Within PET-OMat-S (machine-learned potential), Rb2PbGe2Se4 (space group C2/m) is found to have a formation energy from the elements of -0.7 eV per atom.
Within DFT-HSE06, rhombohedral GaGeSb (space group R-3m, No. 166) (remark: doubtful: it includes the strain energy of another functional's geometry) is found to have a formation energy from the elements of -0.1 eV per atom.
trigonal NbW4CN4 (space group P3m1, No. 156) was studied in DFT-HSE06, where its formation energy from the elements equals -0.3 eV per atom.
Within SevenNet-0 (machine-learned potential), monoclinic Pb3GeSi4C4Sn4 (space group C2, No. 5) (remark: doubtful: it relaxed to a cell whose proportions differ from the given one's by over 8%) is found to have a formation energy from the elements of 0.6 eV per atom.
Within DFT-r2SCAN, tetragonal RhPt3 (space group I4/mmm, No. 139) is found to have a formation energy from the elements of 0.0 eV per atom.
Within DFT-PBEsol, tetragonal CaMgPt2Al (space group I-4m2, No. 119) is found to have a formation energy from the elements of -0.9 eV per atom.
monoclinic BaCa3Zn2N2Sb2 (space group Pm, No. 6) was studied in DFT-r2SCAN, where its formation energy from the elements equals -0.9 eV per atom.
Within DFT-HSE06, monoclinic Ge5Si2C9 (space group Pm, No. 6) is found to have a formation energy from the elements of 0.8 eV per atom.